Computed values

| formula | system | functional | remark | Δ‡G at 80 °C (greatest increase from the reactants or any preceding local minimum) [kJ/mol] | log10 of the reaction rate per bond in 1/s from the Eyring equation at 80 °C with 1 M etchant |
|---|---|---|---|---|---|
| silicon oxidation by aqueous H2O2 in the cluster approximation (Si-Si bond of Si(OH)F2-SiH3) | 3 extra explicit H2O, [etchant] = 1 M, multistep oxidation pathway | ωB97M-V/SMD//B3LYP-D4 | this method missed its lab check; the change with temperature is unreliable | 87.5 | -0.1 |
| the aqueous cleavage of the Si-N bond of Si(OH)3-NH2 (a cluster model of silicon nitride) by water (helped by ethylenediamine) | 3 further explicit waters, etchant at 1 mol/L, associative path | ωB97M-V/SMD//B3LYP-D4 | this method missed its lab check; the change with temperature is unreliable; ωB97M-V's Si-N barriers are far below those from measured etch rates | 52.3 | 5.1 |